Formula, Space group, Functional, B_0 [GPa], measured
Ta3W4, #139, PET-MAD-S 1.6 (machine-learned potential), 189, -
rutile TiO2, #136, r2SCAN meta-GGA, 235, "bulk modulus 211.5 GPa (rutile, adiabatic)"
CsRbCa2H6, Fm-3m, vdW-DF, 23, -
La4BiSb2Te, #2, PET-OMat-S (machine-learned potential), 50, -
AgIn2SbTe2, I-4m2, r2SCAN meta-GGA, 42, -
Fe3Sn, #225, MACE-MPA-0 (machine-learned potential), 161, -
Pb4SSe3, #25, rVV10, 46, -
Rb2CuAgHfTe4, #21, r2SCAN meta-GGA, 22, -
Zr3GeO8, P-43m, SevenNet-l3i5 (machine-learned potential), 211, -
Hf3PtCu2Zn3, #189, GGA-PBEsol, 149, -
Mg5SSe4, #82, r2SCAN meta-GGA, 52, -
Pd4NiCuSn2, Pmmm, GGA-PBEsol, 173, -
VNi2Ga, #123, PET-OMat-S (machine-learned potential), 174, -
Y2NiGe, #11, GGA-PBEsol, 85, -
V2Fe3Si, #194, MACE-MPA-0 (machine-learned potential), 192, -
Mn4Co8Zn3In, #221, DFT-LDA, 229, -